(111) face of bare copper, ordered monolayer of the thiol C11H22S (R-SH → RS* + ½ H2, R = undec-10-enyl), surface density 4.55 molecules per nm², 1 in each cell by r²SCAN+rVV10 on rev-vdW-DF2 geometries (remark: not checked against measurements; without the metal adatoms that real thiolates bind) → SAM formation energy per molecule vs the unfunctionalized surface and gas-phase precursor (negative if exothermic) -2.14 eV
bare α-Al2O3(0001), ordered monolayer of the carboxylic acid C12H24O2 (R-COOH → RCOO* + H*, R = undecyl, H* on a surface anion), 2.56 molecules per nm², 1 per cell by r²SCAN+rVV10 on rev-vdW-DF2 geometries (remark: not checked against measurements) → SAM formation energy per molecule vs the unfunctionalized surface and gas-phase precursor (negative if exothermic) -2.99 eV